Simulation summary

orthorhombic NaAcPb2S4 [Cccm] by r²SCAN (remark: doubtful) => hole effective mass mh* harmonically averaged over directions 1.186 m_e
cubic AlSn2TaO6 [Fm-3m], lattice fixed to that of ScSn2TaO6 by GGA-PBEsol => electron effective mass 0.25 m_e
MoCo5 [Cmmm] by GGA-PBEsol => magnetic moment 0.68 μB/atom
rhombohedral TlGaF6 [R-3] by r²SCAN => K0 34 GPa
rhombohedral TaNbCo3Cu [R3m] by MACE-MPA-0 (machine-learned potential) (remark: without LO-TO splitting) => maximum zone-center phonon frequency (no LO-TO splitting) 350 cm⁻¹
Pb4STe3 [P4/mmm], +2% uniaxial strain along [001] by GGA-PBEsol => E_strain 4.648 meV atom⁻¹, longitudinal stress in uniaxial tension (+) or compression (−) 2.272 GPa
monoclinic Cd5Hg3S7Te [Cm] by GGA-PBEsol => volume 26.1 Å^3/atom
CaRhH6 [R-3m] by optPBE-vdW (remark: doubtful: it includes the strain energy of another functional's geometry) => heat of formation -0.12 eV atom⁻¹